DFT results

With r²SCAN, we obtain for Hg2Cd3MgTe6 [P3m1, #156] a min. optical phonon freq. at Γ (imag. as negative) of 16.40 cm⁻¹.
With DFT-LDA, we obtain for BiMg2SbO6 [R-3, #148] a volume per atom of 13.2 Å^3/atom.
With HSE, we obtain for ordered TiIn0.5Al0.5 [I-4m2, #119] a density of states within about 0.2 eV of the Fermi energy of 0.334 states/eV per atom and an average vF of 3.335 10⁵ m/s.
Calculations on Au2K2RbCsSb2 [Pm, #6] with AM05 yield a calculated E_gap of 1.05 eV.
Calculations on AsGa3N4 [R3m, #160] with PET-OMat-S (machine-learned potential) yield a volume per atom of 12.8 Å^3/atom.
Calculations on BiCsFr2H2F4 [I4/mmm, #139] with r2SCAN+D3(BJ) yield a direction-averaged hole mass mh (harmonic mean) of 0.662 mₑ.
Calculations on ZnMg2S2Te [Cmc21, #36] with HSE12 yield a volume per atom of 24.7 Å^3/atom.
Calculations on Sn7Ge3Si2 [P3m1, #156] with PET-MAD-S 1.6 (machine-learned potential) yield a volume per atom of 29.5 Å^3/atom.
Calculations on InCu4La [F-43m, #216] with LAK (remark: doubtful: it includes the strain energy of another functional's geometry) yield a ΔEf of -0.20 eV/atom.
With GGA-PBEsol, we obtain for BaZnAsF [P4/nmm] a ΔEf of -1.92 eV/atom.
With N12, we obtain for GeAsSe [Pnna, #52] a calculated E_gap of 1.52 eV.
With SCAN, we obtain for CuKC2 [P4/mmm, #123] a direction-averaged hole mass mh (harmonic mean) of 1.014 mₑ.
Calculations on Ti2CN4 [P-3m1, #164] with vdW-DF yield a ΔEf of -1.08 eV/atom.
Calculations on hexagonal CoMnGe (under uniaxial strain of +1.5% in the [11-20] direction) with SevenNet-0 (machine-learned potential) yield a min. optical phonon freq. at Γ (imag. as negative) of -78.39 cm⁻¹.
Calculations on β-Ga2O3 [C2/m, #12] (uniaxially strained by +2% along [010], zero transverse strain) with r²SCAN yield an average nearest-neighbor distance ⟨dNN⟩ of 1.869 Å, a shortest O nearest-neighbour distance of 1.838 Å and a maximum first-shell bond length around oxygen of 2.107 Å.
With GGA-PBEsol, we obtain for SrBiSbSnO6 [R3] (remark: doubtful: the cell is unstable against strain in DFT) a second-order elastic constant C11 of 70.98 GPa, a second-order elastic constant C12 of 113.6 GPa, a second-order elastic constant C13 of 17.56 GPa, a second-order elastic constant C33 of 63.96 GPa and a second-order elastic constant C44 of 10.30 GPa.